{"compound": "amorphous SiO2 with 4.1 OH per nm²", "system": "tetrakis(dimethylamido)zirconium adsorbed, 1.45 nm² cell", "method": "transition-state theory on r2SCAN+rVV10", "remark": "not checked against measurements; one patch of a glass that a learned potential made; the slab has a lower form", "Arrhenius activation energy of molecular desorption at 250 °C [eV]": 1.30, "log10(ν_des / s⁻¹) for desorption of the intact molecule at 250 °C": 21.2, "base-10 logarithm of the rate constant for desorption of the intact molecule in s⁻¹ at 150 °C": 5.6, "base-10 logarithm of the rate constant for desorption of the intact molecule in s⁻¹ at 250 °C": 8.6, "base-10 logarithm of the rate constant for desorption of the intact molecule in s⁻¹ at 350 °C": 10.6, "base-10 logarithm of the rate constant for desorption of the intact molecule in s⁻¹ at 450 °C": 12.1}